DFT results

HSE06 at r2SCAN's lattice gives the Al–C complex (Al_Si–C_i) in diamond cubic Si (Fd-3m) (C2v-symmetric defect, net charge 0) a mean bond length d_C–Si from the defect C to its 2 nearest Si atoms (64-atom host supercell, 1×1×1 k-mesh) of 1.810 Å and a bond length r(Al–C) at the defect centre (64-site cell, one-point Brillouin-zone sampling) of 1.880 Å.
RPBE at r2SCAN's lattice predicts that interstitial C in zinc-blende SiGe (F-43m) (an ordered alloy, charge -1, Cs symmetry) has a mean bond length d_C–Si from the defect C to its 2 nearest Si atoms (64-atom host supercell, 1×1×1 k-mesh) of 1.781 Å.